DFT results

DFT-r2SCAN gives ScNb13N (P4/mmm) a formation energy of -0.2 eV/atom.
DFT-r2SCAN gives Cu4Zn3Ga (Im-3m, no. 229) a formation energy of -0.1 eV/atom.
r2SCAN+rVV10 predicts that Ag2ZnGeTe4 (Pc, no. 7) has a formation energy of -0.2 eV/atom.
DFT-HSE06 predicts that SrLaAlSiO6 (F-43m, no. 216) has a formation energy of -3.2 eV/atom.
rev-vdW-DF2 predicts that CaHf2O2N2 (R-3m, no. 166) has a formation energy of -2.6 eV/atom.
r2SCAN+rVV10 predicts that GeSi5 (Pmma) has a formation energy of 0.0 eV/atom.
r2SCAN+U predicts that CoMoO3(SeO3)·H2O (P-1, no. 2) has a formation energy of -1.4 eV/atom.
r2SCAN+rVV10 gives Te3Se (C2, no. 5) a formation energy of 0.0 eV/atom.
DFT-r2SCAN gives YAg2Zn2V3O12 (I41/acd) a formation energy of -2.2 eV/atom.
DFT-r2SCAN predicts that niobium digermanide (I4/mmm, no. 139) (NSP calculation) has a formation energy of -0.2 eV/atom. In experiments on NbGe2 (hexagonal, P6222), the formation enthalpy is -87.1 kJ/mol (298 K, derived from disproportionation temperature and thermodynamic data).
DFT-r2SCAN gives TiWIr2Pt2Zn2 (P-4m2) a formation energy of -0.5 eV/atom.
r2SCAN+rVV10 gives Sr4Bi3I (Im-3m, no. 229) a formation energy of -1.1 eV/atom.
rev-vdW-DF2 gives In2Ta4MoSe10 (P-3m1, no. 164) a formation energy of -0.7 eV/atom.
DFT-r2SCAN predicts that Na2LiTaNb2O6 (P-6m2, no. 187) has a formation energy of -2.5 eV/atom.
r2SCAN+rVV10 gives 1T-NiTe2 (P-3m1) a formation energy of -0.2 eV/atom. Experimentally, it has a formation enthalpy of -21 kcal/mol (298 K).
rev-vdW-DF2 predicts that GeSiBr (P-3m1, no. 164) has a formation energy of -0.3 eV/atom.